First-principles data

Calculations on Si substituting for In (site 4 of 5) in In5GaTe4Se2 in P3m1 (1 in 15) with r2SCAN meta-GGA yield a length of lattice vector a of 4.268 Å, a cell length c of 21.05 Å, a mean dopant-site bond length (CN = 6) of 2.955 Å and a lattice volume change on a per-atom basis of -0.718 %.

Calculations on the (110) surface of BeCu in Pm-3m (3.8 Å film) with TM yield a surface energy σ of 2.25 J/m^2.

Calculations on a SrBiO2Br(010) slab in P21/m (4.2 Å film) with DFT-LDA yield an electron affinity (EA) of 3.26 eV.

With r2SCAN+rVV10, we obtain for the (001) surface of Co2Cu5 in C2/m (7.6 Å film) a density of electronic states g(E) within roughly 0.2 eV on either side of the Fermi level of 0.542 states/eV per atom, a spin polarisation in the vicinity of the Fermi level of -44.29 % and a max. atomic spin moment ms of 2.061 μ_B.

Calculations on La substituting for Ca (LaCa) (next to 6 As and 6 Cu) in Ca3Cu2Ni2As4 in P-3m1 (1 in 9) with r2SCAN meta-GGA yield a density of electronic states g(E) within roughly 0.4 eV on either side of the Fermi level of 0.362 states/eV per atom.

Calculations on RhIr2Te6 in C2/m with TM yield a density of electronic states g(E) within roughly 0.4 eV on either side of the Fermi level of 0.293 states/eV per atom.

Calculations on Ba2LaAg6 in P6/mmm with r2SCAN meta-GGA yield an average volume per atom of 27.8 Å3/atom.

With PBEsol+DMFT, we obtain for TiV3C2As2 in Cm a largest screened d-shell local moment in the paramagnetic phase of 0.158 μ_B, a maximum instantaneous local moment of a d shell of 1.792 μ_B and a QP mass enhancement of 1.192.

With DFT (PBEsol), we obtain for a Rb2RuCl5Br(100) slab in I4mm (14.1 Å film) a surface energy σ of 0.11 J/m^2.

With optPBE-vdW, we obtain for an YPd2ZnGa2(11-20) slab in P-3m1 (8.5 Å film) an electron work function of 4.40 eV.

With r2SCAN meta-GGA, we obtain for EuAl3B4O12 in R32 a max. atomic spin moment ms of 6.110 μ_B.

With r2SCAN meta-GGA, we obtain for CaRuBi2O8 in P2/m a density of electronic states g(E) within roughly 0.4 eV on either side of the Fermi level of 0.436 states/eV per atom.

With r2SCAN meta-GGA, we obtain for S substituting for Br (SBr) in Ba3InSe4Br in Fmmm (1 in 4) a length of lattice vector a of 12.35 Å, a cell parameter along the b axis of 12.31 Å, a cell length c of 15.11 Å, a mean dopant-site bond length (CN = 4) of 3.192 Å and a lattice volume change on a per-atom basis of -0.346 %.

With N12, we obtain for Sr2PtZn in P21/m a density of electronic states g(E) within roughly 0.2 eV on either side of the Fermi level of 0.542 states/eV per atom.

Calculations on rock-salt AgCl in Fm-3m with DSH yield a theoretical largest eigenvalue gap in the neighborhood of the Fermi level of 3.417 eV and a theoretical E_LUMO − E_HOMO of 3.417 eV. In experiments on it, the band gap is 3.25 eV (0 K, indirect).

Calculations on Sc4Cu4Hf4AsS15 in Pm with HSE06 hybrid DFT yield a theoretical largest eigenvalue gap in the neighborhood of the Fermi level of 0.490 eV and a theoretical E_LUMO − E_HOMO of 0.000 eV.